DFT results

Task: estimate the r²SCAN ΔSCF on r²SCAN+rVV10 geometries result for a surface Cu atom (bonded to 9 Cu, and to Cl of the adsorbate; level with the adsorbate-free surface's top heavy atom; one of 4 alike) beside reacted Si(nPr)Cl3 (split into C3H7Cl2Si (on Cu) and Cl (on Cu)) on Cu(111) (clean surface) (coverage 1.14 per nm²) (remark: its lab check passed, but had no case like this; other products may be lower).
Answer: binding energy Eb of the copper 2p3/2 level with respect to the Fermi energy after calibration to one experimental line 932.58 eV, Cu 2p3/2 core-level shift with respect to the substrate line -0.23 eV, initial-state Cu 2p3/2 chemical shift referenced to the substrate signal -0.36 eV and relaxation contribution to the Cu 2p3/2 chemical shift with respect to the substrate peak 0.13 eV